[GGA-PBEsol] CaInLa2O in P2/m, Al_In, 1 in 6: lattice constant a = 4.829 Å, lattice constant b = 5.010 Å, lattice constant c = 5.010 Å, mean distance from the doped site to its 12 nearest neighbours = 3.482 Å, change in volume per atom = -0.474 %